r2SCAN+rVV10 predicts that PtSnSe4 [P-3m1] (remark: doubtful: it relaxed to a cell whose proportions differ from the given one's by over 8%) has a formation enthalpy of -0.44 eV/atom.
PET-OMAD-S (machine-learned potential) gives KLaSn2S6 [P4/mmm] a formation enthalpy of -0.77 eV/atom.
GGA-PBE predicts that Fe3TeO6 [R3] (uniaxial strain ∥ [0001]: +1.5%) has a unit-cell edge length a of 5.263 Å, a unit-cell parameter c of 14.24 Å, a density ρ of 5.704 g/cc, a ⟨dNN⟩ of 2.009 Å, a smallest first-neighbour distance of iron of 1.971 Å and a maximum distance from Fe to its first-shell neighbors of 2.161 Å.
MEAM (force field) predicts that wurtzite AlN [P63mc] (+1.6% uniaxial strain along [0001], other dimensions held) has an E_strain of 2.937 meV per atom and a stress along the uniaxial loading direction (positive for tension) of 5.606 GPa.
PET-OMAD-S (machine-learned potential) predicts that Cd6Se5Te [R3] (uniaxial strain ∥ [0001]: +2%) has a volume per atom of 29.3 Å^3/atom.
PBE+D3(BJ) predicts that ZnSe [P4/nmm] has a formation enthalpy of -0.49 eV/atom. Measurements on ZnSe (cubic, F-43m) find a formation enthalpy of -168 kJ/mol.
vdW-DF-C09 gives ZrAl [P4/mmm] (uniaxial strain ∥ [001]: +1.6%, transverse dimensions constant) a DOS within ~0.2 eV of EF of 0.759 states/eV per atom, a Fermi velocity averaged over the Fermi surface of 4.854 10⁵ m/s, an E_strain of 2.243 meV per atom and a stress along the uniaxial loading direction (positive for tension) of 2.272 GPa.
PBE+D3(BJ) gives ordered Mg0.5Cd0.5SnO3 [R3] a hole effective mass (harmonic mean over directions) of 2.227 m_e.